DFT results

At the GGA-PBEsol level, CuLiCo2O8 (space group No. 71) shows a mean distance from Li to its 6 nearest neighbours of 1.936 Å. According to GGA-PBEsol, NaLi3AgCl3Br2 (space group Imm2) has a mean distance from Li to its 6 nearest neighbours of 2.691 Å.